Q: What does r²SCAN+rVV10 give for S3Si (Pmma)?
A: The calculated density is 2.24 g/cm3, the energy above the convex hull of competing phases is 155 meV per atom, the E_coh is 3.92 eV per atom and the electronic density of states at the Fermi level N(EF) is 0.08 per eV per atom.

Q: What does r2SCAN give for RaSiF6 (F-43m)?
A: The enthalpy of formation is -3.77 eV per atom.

Task: estimate the r2SCAN result for InMoO3 (P2_1/c).
Answer: enthalpy of formation -1.84 eV per atom

Q: What does r²SCAN+rVV10 give for Cu5GaO3S (P-1)?
A: The net spin moment is 0.00 Bohr magnetons per atom.

Q: What does r2SCAN give for CsFeMoO5 (P2_1)?
A: The min(E_non-FM) − EFM is -340 meV per magnetic atom.

Task: estimate the r²SCAN+U result for CoHf2O5 (Cmc2_1).
Answer: computed minimum direct band gap 2.07 eV

Task: estimate the r²SCAN+rVV10 result for CaPbO3 (Pnma).
Answer: calculated density 7.24 g/cm3, energy above the convex hull of competing phases 9 meV per atom and E_coh 4.78 eV per atom

Q: What does r2SCAN give for Ca5CdNiSe7 (R3m)?
A: The computed band gap Eg is 1.15 eV.

Q: What does r2SCAN give for Ba2Sc2Te5 (Cmcm)?
A: The enthalpy of formation is -1.67 eV per atom.

Q: What does r2SCAN give for Cs6BaCl8 (Fm-3m)?
A: The mean atomic volume is 45.5 Å^3/atom.

Q: What does r2SCAN give for Mg2PdPt (P2_1)?
A: The net spin moment is 0.00 Bohr magnetons per atom.

Q: What does r2SCAN give for Ta3MoNi8Ga4 (Pm-3m)?
A: The calculated density is 11.18 g/cm3, the energy above the convex hull of competing phases is 83 meV per atom, the E_coh is 5.17 eV per atom and the electronic density of states at the Fermi level N(EF) is 0.41 per eV per atom.